{"formula": "interface of Mg0.1875Cd0.0625Zn0.75O with Mg0.3125Cd0.0625Zn0.625O, (0001) orientation, at the in-plane lattice constant of In0.3125Ga0.6875N", "xc": "HSE06 + spin-orbit coupling", "electron barrier from the first layer into the second [eV]": 0.181, "computed first layer's gap [eV]": 2.73, "computed second layer's gap [eV]": 2.90}
{"formula": "interface of Ga0.9375In0.0625N with Ga0.8125In0.1875N, (0001) orientation, at the in-plane lattice constant of ZnO", "xc": "HSE06 + spin-orbit coupling", "electron barrier from the first layer into the second [eV]": -0.310, "computed first layer's gap [eV]": 2.90, "computed second layer's gap [eV]": 2.40}